Simulation summary

According to ωB97X-D3(BJ), gaseous Sn(SH)⁺ (singlet, cation of: (sulfanyl)tin) has a Sn–S distance of 2.326 Å. At the ωB97X-D3(BJ) level, gaseous Sn(SH)3⁺ (singlet, cation of: tris(sulfanyl)tin) shows a centre-to-ligand Sn–S distance of 2.302 Å and a bond angle ∠(S–Sn–S) of 120 degrees.